{"formula": "P63mc ZnO(11-20) on Fd-3m La2Sn2O7(100)", "xc": "r²SCAN+rVV10", "shortest nearest-neighbor distance across the interface [Å]": 1.88}
{"formula": "rhombohedral InSe(0001) with a hexagonal Hf₂S(0001) overlayer", "xc": "r²SCAN+rVV10", "shortest nearest-neighbor distance across the interface [Å]": 2.67, "dipole potential step across the interface [eV]": -1.17}
{"formula": "Pm-3m FeCo(110) on Fm-3m CsH(110)", "xc": "r²SCAN+rVV10", "shortest nearest-neighbor distance across the interface [Å]": 1.69, "dipole potential step across the interface [eV]": 4.52}
{"formula": "hexagonal GaN(101̄0) with a 1T-PtTe₂(0001) overlayer", "xc": "r²SCAN+rVV10", "shortest nearest-neighbor distance across the interface [Å]": 2.75, "dipole potential step across the interface [eV]": -0.456}
{"formula": "Pm-3m PrCd(100) on Fd-3m ZnGa2O4(100)", "xc": "r²SCAN+rVV10", "shortest nearest-neighbor distance across the interface [Å]": 2.25}
{"formula": "trigonal Ge₂Sb₂Te₅(0001) with a cubic TaC(100) overlayer", "xc": "r²SCAN+rVV10", "shortest nearest-neighbor distance across the interface [Å]": 3.08, "dipole potential step across the interface [eV]": -0.552}
{"formula": "monoclinic In₆S₇(100) with a cubic ZrIr₃(110) overlayer", "xc": "r²SCAN+rVV10", "shortest nearest-neighbor distance across the interface [Å]": 2.19, "dipole potential step across the interface [eV]": -0.258}
{"formula": "orthorhombic Ca₂Si(011) with a hexagonal MnBi(101̄0) overlayer", "xc": "r²SCAN+rVV10", "shortest nearest-neighbor distance across the interface [Å]": 2.52, "dipole potential step across the interface [eV]": 1.97}
{"formula": "orthorhombic MgTi₂O₅(001) with an α-Ta(100) overlayer", "xc": "r²SCAN+rVV10", "shortest nearest-neighbor distance across the interface [Å]": 2.01, "dipole potential step across the interface [eV]": -0.294}
{"formula": "cubic CrN(100) with a cubic Fe(100) overlayer", "xc": "r²SCAN+rVV10", "shortest nearest-neighbor distance across the interface [Å]": 1.93, "dipole potential step across the interface [eV]": 0.168}
{"formula": "antiferroelectric PbZrO₃(001) with a cubic CoSi(100) overlayer", "xc": "r²SCAN+rVV10", "shortest nearest-neighbor distance across the interface [Å]": 1.73, "dipole potential step across the interface [eV]": 1.49}
{"formula": "cubic Ge(100) with a cubic Ca(100) overlayer, coincidence cell 2", "xc": "r²SCAN+rVV10", "shortest nearest-neighbor distance across the interface [Å]": 2.92, "dipole potential step across the interface [eV]": -1.28}
{"formula": "CaFe2O4-type SrY₂O₄(001) with an orthorhombic BaPd(010) overlayer", "xc": "r²SCAN+rVV10", "shortest nearest-neighbor distance across the interface [Å]": 2.53, "dipole potential step across the interface [eV]": 0.169}
{"formula": "Fm-3m ScS(100) on Pmn21 Cu2ZnSiS4(010)", "xc": "r²SCAN+rVV10", "shortest nearest-neighbor distance across the interface [Å]": 2.74, "dipole potential step across the interface [eV]": -0.574}
{"formula": "P4/mmm FePt(001) on P4/nmm Bi2OS2(001)", "xc": "r²SCAN+rVV10", "shortest nearest-neighbor distance across the interface [Å]": 2.38, "dipole potential step across the interface [eV]": 0.570}
{"formula": "orthorhombic AlInN₂(010) [wurtzite (10-10)] with a monoclinic TaAs₂(100) overlayer", "xc": "r²SCAN+rVV10", "shortest nearest-neighbor distance across the interface [Å]": 2.01, "dipole potential step across the interface [eV]": 1.09}
{"formula": "monoclinic Mg₃P₂O₈(011) with a tetragonal Sn(110) overlayer", "xc": "r²SCAN+rVV10", "shortest nearest-neighbor distance across the interface [Å]": 2.20, "dipole potential step across the interface [eV]": -0.111}
{"formula": "Pm-3m MgAg(100) on Fm-3m PbSe(100)", "xc": "r²SCAN+rVV10", "shortest nearest-neighbor distance across the interface [Å]": 2.68, "dipole potential step across the interface [eV]": 0.247}
{"formula": "Fd-3m YNi2(111) on P63/mmc Ru(0001), fit 2", "xc": "r²SCAN+rVV10", "shortest nearest-neighbor distance across the interface [Å]": 2.44}
{"formula": "cubic CdTe(110) with a cubic CoSi₂(110) overlayer", "xc": "r²SCAN+rVV10", "shortest nearest-neighbor distance across the interface [Å]": 2.53, "dipole potential step across the interface [eV]": 0.447}
{"formula": "orthorhombic ZnAs(001) with a cubic ThN(100) overlayer, coincidence cell 2", "xc": "r²SCAN+rVV10", "shortest nearest-neighbor distance across the interface [Å]": 2.16, "dipole potential step across the interface [eV]": -1.89}
{"formula": "Fm-3m Ag(111) on R-3m RbTmO2(0001)", "xc": "r²SCAN+rVV10", "shortest nearest-neighbor distance across the interface [Å]": 3.57, "dipole potential step across the interface [eV]": 3.03}
{"formula": "cubic Si(100) with a tetragonal SrTiN₂(001) overlayer, coincidence cell 2", "xc": "r²SCAN+rVV10", "shortest nearest-neighbor distance across the interface [Å]": 1.75, "dipole potential step across the interface [eV]": -2.49}
{"formula": "I4/mcm Mo2B(001) on F-43m GaP(110), fit 2", "xc": "r²SCAN+rVV10", "shortest nearest-neighbor distance across the interface [Å]": 2.36, "dipole potential step across the interface [eV]": 0.120}
{"formula": "cubic Cs₂TeCl₆(111) with a face-centered cubic Pt(111) overlayer", "xc": "r²SCAN+rVV10", "shortest nearest-neighbor distance across the interface [Å]": 2.52, "dipole potential step across the interface [eV]": 1.53}
{"formula": "trigonal Te(101̄0) with a CsCl-type VTc(100) overlayer", "xc": "r²SCAN+rVV10", "shortest nearest-neighbor distance across the interface [Å]": 2.67, "dipole potential step across the interface [eV]": -0.674}
{"formula": "rhombohedral LaCuO₂(112̄0) with an orthorhombic TaNi₃(010) overlayer", "xc": "r²SCAN+rVV10", "shortest nearest-neighbor distance across the interface [Å]": 1.91, "dipole potential step across the interface [eV]": 1.89}
{"formula": "Fm-3m Ca(110) on P63/mmc CaIn2P2(10-10), fit 2", "xc": "r²SCAN+rVV10", "shortest nearest-neighbor distance across the interface [Å]": 2.83, "dipole potential step across the interface [eV]": -0.0823}
{"formula": "rhombohedral NaInS₂(101̄4) with a face-centered cubic Pt(100) overlayer", "xc": "r²SCAN+rVV10", "shortest nearest-neighbor distance across the interface [Å]": 2.31, "dipole potential step across the interface [eV]": 2.07}
{"formula": "t-HfO₂(101) with an α-Al(111) overlayer, coincidence cell 2", "xc": "r²SCAN+rVV10", "shortest nearest-neighbor distance across the interface [Å]": 1.82, "dipole potential step across the interface [eV]": 0.936}
{"formula": "zinc-blende AgI(110) with an orthorhombic TiGe₂(111) overlayer", "xc": "r²SCAN+rVV10", "shortest nearest-neighbor distance across the interface [Å]": 2.57, "dipole potential step across the interface [eV]": -0.621}
{"formula": "trigonal BaZnO₂(101̄0) with a 1T-PtTe₂(0001) overlayer", "xc": "r²SCAN+rVV10", "shortest nearest-neighbor distance across the interface [Å]": 2.36, "dipole potential step across the interface [eV]": 0.0219}